Computed values

Crystal & Space group & System & Functional & Density of states within about 0.2 eV of the Fermi level [states/eV per atom] \\
\hline
NiSbSn & R-3m & -1.5% biaxial strain in the (0001) plane, other dimensions held & rMS-RPBEl & 0.502 \\
Ti$_{3}$STe$_{5}$ & P3m1, trigonal & - & r²SCAN+D3(BJ) & 0.403 \\
SrLaPt2P2 & P-3m1 & -2% biaxial strain in the (0001) plane & rev-vdW-DF2 & 0.300 \\
TaMoSi3C5 & P3m1 & - & DFT-PBEsol & 0.315 \\